First-principles data

formula  system  functional  remark  boron–host closest-approach distance [Å]  nearest-neighbour count of B
excess boron atom in a-Ti₃₅Si₂₂N₄₃  lowest-energy site, averaged over cells  r²SCAN  a most stable site has a host atom moved to another place, and a lower one may have been missed; a learned potential made the glass  1.63  6